Computed values

molybdenum at the coincidence-lattice interface of ruthenium (0001) with the nitrogen-terminated (111) face of TiN, areal solute density 1/1.01 nm⁻², commensurate 16:13 surface cells, θ = 13.9°, ε(TiN) = 0.3%, 0.3% / DFT-PBEsol (remark: the same calculation in r2SCAN missed its lab check; an idealized interface, with no sites tried inside the TiN) / Rice-Wang strengthening energy per solute atom (positive = strengthening, negative = embrittling), solute remaining on the Ru surface: 0.79 eV